First-principles data

According to r²SCAN, Zr2NiPdCu2Al2 (P-4m2) has a quadrupole coupling size (Al) of 0.405 MHz and a highest NQR line (Al) of 0.121 MHz.

According to r²SCAN, Sc2Rh2Ga (Immm) has a permittivity at 633 nm (ε1) of 5.2 and a permittivity at 633 nm (ε2) of 15.

According to r²SCAN, tetragonal Gd2IrPb (P4/mmm) has a field gradient Vzz (Gd) of -2.53 ×10²¹ V/m², a field gradient's asymmetry (Gd) of 0.00, a quadrupole coupling size (Gd) of 77.7 MHz, a highest NQR line (Gd) of 38.8 MHz, a field gradient Vzz (Pb) of -41.7 ×10²¹ V/m² and a field gradient's asymmetry (Pb) of 0.00.

At the r²SCAN level, Ba6Cu11F34 (P-1) shows an elastic constant (C11) of 97.8 GPa, an elastic constant (C12) of 42.5 GPa, an elastic constant (C13) of 39.6 GPa, an elastic constant (C22) of 112 GPa, an elastic constant (C23) of 39.5 GPa and an elastic constant (C33) of 88.4 GPa.

According to HSE06, Na2ScPaS4 (P2/m) has a theoretical band gap of 0.00 eV.

At the r²SCAN level, KBa2F6 (Immm) shows a magnetisation of 0.065 T and a spin polarisation at Fermi level of -100 %.

At the r²SCAN level, tetragonal Ni4FeS4 (I-42m) (remark: metallic, and in good metals electrons carry most of the heat) shows a bulk over shear modulus of 2.33, a longitudinal sound speed of 5.36 km/s, a transverse sound speed of 2.80 km/s, a mean sound speed of 3.13 km/s, a Debye temperature of 379 K and a minimum lattice thermal conductivity of 1.0 W/(m K).

At the r2SCAN+rVV10 level, rhombohedral K3CePu3Se8 (R-3m) shows a volume of 31.6 Å³/atom.

According to r2SCAN+rVV10, trigonal SrI2·6H2O (P321) has a hole mass (along c) of 0.39 m_e.

At the r2SCAN+U level, orthorhombic CaV2O5 (Cmcm) shows a volume of 14.4 Å³/atom.

According to r²SCAN, tetragonal YRhGa3Ge (I4mm) has a mean Bader charge (Y) of 1.64 e, a mean Bader charge (Rh) of -1.17 e, a mean Bader charge (Ga) of 0.14 e and a mean Bader charge (Ge) of -0.88 e.

At the r²SCAN level, rhombohedral Ba3Au2 (R-3c) shows a theoretical band gap with spin-orbit coupling of 0.00 eV.

At the r2SCAN+U level, BaYZn3CoO7 (Cmc21) shows a mean Bader basin volume (Ba) of 25.3 Å³, a mean Bader basin volume (Y) of 12.4 Å³, a mean Bader basin volume (Zn) of 10.6 Å³, a mean Bader basin volume (Co) of 9.5 Å³ and a mean Bader basin volume (O) of 14.3 Å³.

According to r²SCAN, orthorhombic YCu2Sb2 (Cmcm) has a colour CIELAB (L*) of 77, a colour CIELAB (a*) of -3, a colour CIELAB (b*) of 4 and a colour CIELAB (C*) of 5.

At the r2SCAN+rVV10 level, triclinic C19H20Ru (P-1) shows a nearest neighbours (C–H) of 1.08 Å, a nearest neighbours (C–C) of 1.37 Å and a nearest neighbours (Ru–C) of 2.12 Å.

According to r²SCAN, monoclinic C2H8Br3CdN (P21/c) has a r2SCAN gap without the coupling of 4.05 eV.